Calculated properties

At the r2SCAN level, an O atom (neighbours Ga at 1.85 Å (which has 3 O), Ga at 1.93 Å (4 O), Ga at 1.94 Å (4 O); 3.0 Å from the defect) at an O vacancy (charge +1; the missing O was bonded to 1 In and 2 Ga; nearest metals Ga at 1.8 Å, Ga at 2.0 Å, In at 2.5 Å, In at 3.2 Å and Ga at 3.7 Å) in a-InGaZnO₄ obtained at a quenching rate of 3 K ps⁻¹ (remark: a learned potential made the glass; this form is never the stable one in HSE06) shows a s-channel spin population in the atom's projector augmented-wave sphere of 0.004 electrons and a p-orbital spin population in the atom's PAW sphere of 0.048 electrons.